Relaxed structures from a DFT study of these cases:
- Ge in place of one Ti atom in the top plane of the Ti(0001) surface
- Ge in place of one Ti atom 2.2 Å below the Ti(0001) surface
- Ge in place of one Ti atom 4.5 Å below the Ti(0001) surface

They can include metastable forms, forms that only their symmetry keeps from distorting, and reference structures, such as a clean host or a free molecule. Many lattices were held, and may come from another functional. Learned potentials proposed many of the starting structures, and made any amorphous part.

A slab (1 Ge and 41 Ti atoms), relaxed in rev-vdW-DF2 with the first 14 atoms held:
42
Lattice="7.7096 0 0 -3.8548 6.6767 0 0 0 25" pbc="T T F"
Ti 6.058 0.318 5.5
Ti 1.101 1.272 5.5
Ti 3.855 2.225 5.5
Ti -1.101 3.179 5.5
Ti 1.652 4.133 5.5
Ti 4.405 5.087 5.5
Ti -0.551 6.041 5.5
Ti 4.406 0.636 7.805
Ti -0.551 1.59 7.805
Ti 2.203 2.543 7.805
Ti 4.956 3.497 7.805
Ti 0 4.451 7.805
Ti 2.753 5.405 7.805
Ti -2.203 6.359 7.805
Ti 1.103 1.278 10.141
Ti 3.859 2.22 10.141
Ti -1.102 3.179 10.129
Ti -0.558 6.038 10.141
Ti 6.06 0.309 10.151
Ti 1.659 4.139 10.15
Ti 4.397 5.089 10.15
Ti 4.408 0.619 12.423
Ti -0.559 1.596 12.424
Ti 2.214 2.552 12.422
Ti 4.967 3.499 12.424
Ti -0.003 4.438 12.423
Ti -2.217 6.363 12.422
Ti 2.753 5.404 12.493
Ti 6.089 0.283 14.794
Ti 1.108 1.306 14.756
Ti 3.881 2.199 14.756
Ti -1.103 3.177 14.792
Ti 1.662 4.176 14.793
Ti 4.36 5.072 14.793
Ti -0.587 6.028 14.756
Ti 4.457 0.561 16.904
Ti -0.543 1.504 16.928
Ti 2.238 2.623 16.904
Ti 4.878 3.529 16.927
Ti 0.066 4.5 16.927
Ti -2.292 6.347 16.903
Ge 2.753 5.401 17.197

A slab (1 Ge and 41 Ti atoms), relaxed in rev-vdW-DF2 with the first 14 atoms held:
42
Lattice="7.7096 0 0 -3.8548 6.6767 0 0 0 25" pbc="T T F"
Ti 6.058 0.318 5.5
Ti 1.101 1.272 5.5
Ti 3.855 2.225 5.5
Ti -1.101 3.179 5.5
Ti 1.652 4.133 5.5
Ti 4.405 5.087 5.5
Ti -0.551 6.041 5.5
Ti 4.406 0.636 7.805
Ti -0.551 1.59 7.805
Ti 2.203 2.543 7.805
Ti 4.956 3.497 7.805
Ti 0 4.451 7.805
Ti 2.753 5.405 7.805
Ti -2.203 6.359 7.805
Ti 3.844 2.215 10.137
Ti 1.652 4.152 10.137
Ti 4.425 5.081 10.137
Ti -0.548 6.041 10.137
Ti 6.056 0.338 10.16
Ti 1.089 1.259 10.16
Ti -1.079 3.174 10.16
Ti 4.36 0.613 12.435
Ti 2.177 2.602 12.404
Ti 4.925 3.442 12.405
Ti 0.009 4.506 12.435
Ti 2.824 5.404 12.404
Ti -2.153 6.327 12.434
Ti -0.546 1.591 12.454
Ge -0.545 6.041 14.674
Ti 6.015 0.261 14.763
Ti 1.18 1.257 14.762
Ti 3.841 2.178 14.795
Ti -1.12 3.249 14.765
Ti 1.626 4.174 14.794
Ti 4.462 5.092 14.795
Ti -0.544 1.588 16.822
Ti 4.353 0.525 16.908
Ti -0.06 4.558 16.91
Ti -2.074 6.363 16.909
Ti 2.176 2.595 16.95
Ti 4.935 3.443 16.954
Ti 2.819 5.407 16.953

A slab (1 Ge and 41 Ti atoms), relaxed in rev-vdW-DF2 with the first 14 atoms held:
42
Lattice="7.7096 0 0 -3.8548 6.6767 0 0 0 25" pbc="T T F"
Ti 6.058 0.318 5.5
Ti 1.101 1.272 5.5
Ti 3.855 2.225 5.5
Ti -1.101 3.179 5.5
Ti 1.652 4.133 5.5
Ti 4.405 5.087 5.5
Ti -0.551 6.041 5.5
Ti 4.406 0.636 7.805
Ti -0.551 1.59 7.805
Ti 2.203 2.543 7.805
Ti 4.956 3.497 7.805
Ti 0 4.451 7.805
Ti 2.753 5.405 7.805
Ti -2.203 6.359 7.805
Ti 3.784 2.227 10.129
Ti 1.688 4.192 10.128
Ti 4.44 5.026 10.128
Ti -0.551 6.04 10.114
Ti 6.117 0.348 10.162
Ti 1.044 1.308 10.162
Ti -1.106 3.11 10.162
Ti 4.402 0.649 12.375
Ti 2.11 2.577 12.433
Ti 4.972 3.4 12.433
Ti 0.013 4.445 12.375
Ti 2.828 5.465 12.432
Ti -2.215 6.349 12.374
Ge -0.552 1.588 12.456
Ti 5.972 0.506 14.739
Ti 0.977 1.096 14.74
Ti 3.72 2.18 14.735
Ti -0.892 3.152 14.74
Ti 1.682 4.265 14.737
Ti 4.507 4.988 14.736
Ti -0.552 6.036 14.749
Ti 2.064 2.555 16.798
Ti 5.008 3.363 16.797
Ti 2.837 5.511 16.797
Ti 4.384 0.652 16.938
Ti 0.028 4.455 16.939
Ti -2.211 6.321 16.94
Ti -0.551 1.583 17.041
